Simulation summary

| compound | case | functional | remark | part of the energy relative to the polar capacitor that comes from the two interfaces and the field [J/m²] |
|---|---|---|---|---|
| (001)-oriented monoclinic P21/c ZrO2 between two Ta-ended TaN(111) electrodes, short-circuited | 8 cation planes thick, clamped to the polar phase's lattice, twofold axis a along the polar phase's long axis, rock-salt TaN strained to fit the film, abrupt single-domain model | RPBE on r2SCAN+rVV10 geometries | not checked against measurements; a band edge may be pinned at the Fermi level; an electrode reconstructed in the reference capacitor | 0.30 |